DFT results

Formula  Space group  System  Method  Result
monoclinic IrPt₃Si₄  Pm, #6  -  MS2  mean density of states in a window of roughly ±0.2 eV centred on EF 0.224 states/eV per atom
cubic Fe₃Ge  Pm3̄m, #221  -  GGA-PBE  mean density of states in a window of roughly ±0.2 eV centred on EF 0.738 states/eV per atom; average Fermi velocity 2.552 10⁵ m/s; spin polarization near the Fermi level -54.16 %; isotropic shear modulus μ (Hill approximation) 69.34 GPa; E_Hill 184.3 GPa; elastic stiffness c11 227.3 GPa
rhombohedral AgCu₃Ni₂Sn₂  R3m, #160  -  GGA-PBEsol  mean density of states in a window of roughly ±0.2 eV centred on EF 0.402 states/eV per atom
monoclinic ZrNbMo₂N₄  P2/m, #10  -  rev-vdW-DF2  mean density of states in a window of roughly ±0.2 eV centred on EF 0.318 states/eV per atom
trigonal VNbCN  P3m1, #156  (112̄0)-plane biaxial strain: +3%  GGA-PBE  mean density of states in a window of roughly ±0.2 eV centred on EF 0.533 states/eV per atom; average Fermi velocity 3.261 10⁵ m/s; ΔE vs. the undeformed cell 32.61 meV/atom; mean in-plane normal stress in the tension-positive convention 16.91 GPa
trigonal TaSiC₂  P3m1, #156  -  LAK  mean density of states in a window of roughly ±0.2 eV centred on EF 0.237 states/eV per atom
HfSnSe4  -  sheet, -2% uniaxial strain along a shortest lattice vector  optB86b-vdW  mean density of states in a window of roughly ±0.2 eV centred on EF 0.185 states/eV per atom
orthorhombic SrTiPt₂Ga₂  Imm2, #44  external pressure of 0.5 GPa  rev-vdW-DF2  mean density of states in a window of roughly ±0.2 eV centred on EF 0.694 states/eV per atom
trigonal HfZrTiN₃  P3m1, #156  (0001)-plane biaxial strain: +1%  WC  mean density of states in a window of roughly ±0.2 eV centred on EF 0.343 states/eV per atom
B20 NiSi  P213  -  r²SCAN  mean density of states in a window of roughly ±0.2 eV centred on EF 0.309 states/eV per atom
orthorhombic TiMoN₂  Pmm2, #25  -  GGA-PBEsol  mean density of states in a window of roughly ±0.2 eV centred on EF 0.084 states/eV per atom
ZrTiPt2Si4  Pm  +1.5% biaxial strain in the (010) plane, other dimensions held  MS2  mean density of states in a window of roughly ±0.2 eV centred on EF 0.346 states/eV per atom
rhombohedral Li₂ScTaIr₄  R3̄m, #166  -  PW91  mean density of states in a window of roughly ±0.2 eV centred on EF 0.443 states/eV per atom
rock salt HfC  Fm3̄m, #225  external pressure of 20 GPa  r²SCAN  mean density of states in a window of roughly ±0.2 eV centred on EF 0.121 states/eV per atom; direction-averaged Drude plasma frequency 3.683 eV; orientation-averaged ρλ product 27.59 10⁻¹⁶ Ω m²
hcp V  P63/mmc  -  GGA-PBE  mean density of states in a window of roughly ±0.2 eV centred on EF 1.806 states/eV per atom; average Fermi velocity 3.099 10⁵ m/s
trigonal TaSi₂CGe₂  P3m1, #156  -  GGA-PBE  mean density of states in a window of roughly ±0.2 eV centred on EF 0.342 states/eV per atom
orthorhombic FeNiB  Ima2, #46  -  TPSS  mean density of states in a window of roughly ±0.2 eV centred on EF 0.644 states/eV per atom; spin polarization near the Fermi level -43.22 %; maximum spin magnetic moment on a single atom 2.136 μ_B
Sn3Ge2C  P3m1  -3.6% biaxial strain in the (0001) plane  rev-vdW-DF2  mean density of states in a window of roughly ±0.2 eV centred on EF 0.294 states/eV per atom; ΔE vs. the undeformed cell 28.07 meV/atom; mean in-plane normal stress in the tension-positive convention -5.220 GPa
rhombohedral In₂Al₂O₃S₃  R3, #146  -  r²SCAN  mean density of states in a window of roughly ±0.2 eV centred on EF 0.127 states/eV per atom
tetragonal Sr₂TiNbO₆  P4/mmm, #123  (100)-plane biaxial strain: +1.6%  DFT-LDA  mean density of states in a window of roughly ±0.2 eV centred on EF 0.217 states/eV per atom
monoclinic Nb₂Se₃  P2₁/m, #11  uniaxially strained by -2.4% along [100]  GFN1-xTB (tight binding)  mean density of states in a window of roughly ±0.2 eV centred on EF 0.946 states/eV per atom; ΔE vs. the undeformed cell 3.769 meV/atom; tension-positive uniaxial stress -2.785 GPa
RuNi2Cu  Cmmm  -  GGA-PBE  mean density of states in a window of roughly ±0.2 eV centred on EF 1.367 states/eV per atom; average Fermi velocity 2.444 10⁵ m/s
hexagonal PdNiGe  P6₃/mmc, #194  -  GGA-PBEsol  mean density of states in a window of roughly ±0.2 eV centred on EF 0.601 states/eV per atom
NiAs-type PtSn  -  -  r²SCAN  mean density of states in a window of roughly ±0.2 eV centred on EF 0.349 states/eV per atom; average Fermi velocity 10.16 10⁵ m/s
RuCuTi2  P4/mmm  on the lattice of RuCuAl2  TPSS  mean density of states in a window of roughly ±0.2 eV centred on EF 0.877 states/eV per atom; average Fermi velocity 2.819 10⁵ m/s
hexagonal Ni₂Ge  P6₃/mmc, #194  at the lattice parameters of Ni₂Si  GGA-PBE  mean density of states in a window of roughly ±0.2 eV centred on EF 0.548 states/eV per atom; maximum spin magnetic moment on a single atom 0.000 μ_B
rhombohedral Zr₃Mo₃GaSn  R3, #146  -  r²SCAN  mean density of states in a window of roughly ±0.2 eV centred on EF 1.033 states/eV per atom
orthorhombic ZnZr₂NiIn  Cmmm, #65  -  GGA-PBE  mean density of states in a window of roughly ±0.2 eV centred on EF 0.594 states/eV per atom
orthorhombic Al₂Ti  Immm, #71  -  DFT-LDA  mean density of states in a window of roughly ±0.2 eV centred on EF 0.993 states/eV per atom; average Fermi velocity 3.147 10⁵ m/s
trigonal PdAuSn₂  P3̄m1, #164  uniaxially strained by -1.5% along [0001]  revPBE  mean density of states in a window of roughly ±0.2 eV centred on EF 0.388 states/eV per atom; average Fermi velocity 9.049 10⁵ m/s
trigonal Mn₂ZnTe₃  P3̄m1, #164  -  GGA-PBEsol  mean density of states in a window of roughly ±0.2 eV centred on EF 0.495 states/eV per atom; spin polarization near the Fermi level -0.77 %; maximum spin magnetic moment on a single atom 3.660 μ_B
L12 TaCo₃  Pm3̄m, #221  (111)-plane biaxial strain: +1.5%  GGA-PBE  mean density of states in a window of roughly ±0.2 eV centred on EF 0.937 states/eV per atom; average Fermi velocity 2.563 10⁵ m/s